Simulation summary

Crystal & Symmetry & Functional & Result \\
\hline
C12H14N2O6P2Zn & P-1 & r²SCAN+rVV10 & nearest neighbours (H–O) 1.00 Å; nearest neighbours (H–C) 1.08 Å; nearest neighbours (N–C) 1.33 Å; nearest neighbours (P–O) 1.50 Å; nearest neighbours (Zn–O) 1.97 Å \\
Ba3Zn11 & Immm & DFT (r2SCAN) & nearest neighbours (Zn–Zn) 2.52 Å; nearest neighbours (Ba–Zn) 3.20 Å \\
Ti-Fe-Au compound Ti₂FeAu & P4/mmm & DFT (r2SCAN) & nearest neighbours (Ti–Fe) 2.60 Å; nearest neighbours (Ti–Au) 2.83 Å \\
K₃ScPu₂S₆ (potassium scandium plutonium sulfide) & C2/m & r²SCAN+rVV10 & nearest neighbours (Sc–S) 2.64 Å; nearest neighbours (Pu–S) 2.80 Å; nearest neighbours (K–S) 3.13 Å \\
Ca₃Pt₃Ge (calcium platinum germanide) & C2/m & DFT (r2SCAN) & nearest neighbours (Pt–Ge) 2.46 Å; nearest neighbours (Pt–Pt) 2.67 Å; nearest neighbours (Ca–Pt) 2.99 Å; nearest neighbours (Ca–Ge) 3.04 Å \\
Na₂CeYSe₄ (sodium cerium yttrium selenide) & P2/m & r²SCAN+rVV10 & nearest neighbours (Y–Se) 2.88 Å; nearest neighbours (Ce–Se) 2.96 Å; nearest neighbours (Na–Se) 2.99 Å \\
AgCu₂O₇Sr₂Y & Ima2 & DFT (r2SCAN) & nearest neighbours (Cu–O) 1.91 Å; nearest neighbours (Ag–O) 2.05 Å; nearest neighbours (Y–O) 2.37 Å; nearest neighbours (Sr–O) 2.39 Å \\
PrWN₃ (praseodymium tungsten nitride) & R3c & DFT (r2SCAN) & nearest neighbours (W–N) 1.88 Å; nearest neighbours (Pr–N) 2.53 Å \\
6H-Ba₃InIr₂O₉ & - & DFT (r2SCAN) & nearest neighbours (Ir–O) 1.97 Å; nearest neighbours (In–O) 2.13 Å; nearest neighbours (Ba–O) 2.91 Å \\
Li2V2O3(PO4)2 & P21212 & DFT (r2SCAN) & nearest neighbours (P–O) 1.48 Å; nearest neighbours (V–O) 1.58 Å; nearest neighbours (Li–O) 1.82 Å \\
LaAuGe (lanthanum gold germanide) & P-6m2 & DFT (r2SCAN) & nearest neighbours (Au–Ge) 2.56 Å; nearest neighbours (La–Au) 3.33 Å \\
Rb2GdP2S7 & C2 & r²SCAN+rVV10 & nearest neighbours (P–S) 1.99 Å; nearest neighbours (Gd–S) 2.81 Å; nearest neighbours (Rb–S) 3.25 Å \\
Rb₃LiV₂F₉ (rubidium lithium vanadium fluoride) & C2/m & r²SCAN+U & nearest neighbours (V–F) 1.97 Å; nearest neighbours (Li–F) 2.13 Å; nearest neighbours (Rb–F) 2.86 Å \\
Zr-Co-Cu-Al compound Zr₂Co₃CuAl₂ & P3m1 & DFT (r2SCAN) & nearest neighbours (Co–Co) 2.41 Å; nearest neighbours (Co–Al) 2.50 Å; nearest neighbours (Cu–Al) 2.52 Å; nearest neighbours (Zr–Co) 2.66 Å \\
SrPd₂F₆ (strontium palladium fluoride) & C2/m & r²SCAN+rVV10 & nearest neighbours (Pd–F) 1.94 Å; nearest neighbours (Sr–F) 2.41 Å \\
KNaNpCl₆ (potassium sodium neptunium chloride) & P-31c & r²SCAN+U & nearest neighbours (Np–Cl) 2.62 Å; nearest neighbours (Na–Cl) 2.80 Å; nearest neighbours (K–Cl) 3.15 Å \\